Calculated properties

According to HSEsol, a (110)-oriented surface of tetragonal TiTa$_{2}$NbC$_{4}$ (#99) (11.0 Å thin film) has an E$_{vac}$ − E$_{F}$ of 3.6 eV.
At the GGA-PBEsol level, a (11$\bar{2}$0) thin film of CaLaPd$_{4}$Ga$_{2}$ (~9 Å thick, outermost Ca replaced by Mg) shows an E$_{vac}$ − E$_{F}$ of 3.9 eV.
According to GGA-PBEsol, the (100) surface of Fe3Ir8 (C2/m) (12.2 Å film) has an E$_{vac}$ − E$_{F}$ of 5.1 eV.
At the GGA-PBEsol level, a (010)-oriented surface of monoclinic Cs$_{2}$AuCdO (#11) (7.3 Å thin film) shows an E$_{vac}$ − E$_{F}$ of 2.5 eV.
According to GGA-PBEsol, a (100)-oriented surface of orthorhombic Ca$_{2}$CuO$_{3}$ (#71) (9.7 Å thin film) has an E$_{vac}$ − E$_{F}$ of 3.0 eV.
At the HSE06 level, a (110)-oriented surface of tetragonal Ag$_{2}$Cu (#129) (8.0 Å thin film) shows an E$_{vac}$ − E$_{F}$ of 4.2 eV.
According to r²SCAN, the (10-10) surface of YRhIn (P-62m) (12.8 Å film) has an E$_{vac}$ − E$_{F}$ of 3.3 eV.
According to r2SCAN+SOC, a (100)-oriented surface of tetragonal Ta$_{2}$NbGa$_{2}$ (#127) (13.7 Å thin film) has an E$_{vac}$ − E$_{F}$ of 4.4 eV.
According to GGA-PBEsol, a (10$\bar{1}$1)-oriented surface of trigonal Sm$_{2}$O$_{2}$S (#164) (8.9 Å thin film) has an E$_{vac}$ − E$_{F}$ of 2.3 eV.
At the GGA-PBEsol level, a (100)-oriented surface of triclinic Nb$_{4}$Ru$_{5}$Ir (#2) (8.9 Å thin film) shows an E$_{vac}$ − E$_{F}$ of 4.3 eV.
At the BEEF-vdW level, a (100)-oriented surface of tetragonal Zn$_{2}$InAl$_{2}$ (#139) (9.9 Å thin film) shows an E$_{vac}$ − E$_{F}$ of 4.4 eV.
At the r²SCAN level, the (100) surface of U2Pt2In (P4/mbm) (3.8 Å film) (remark: not the ground state) shows an E$_{vac}$ − E$_{F}$ of 3.4 eV.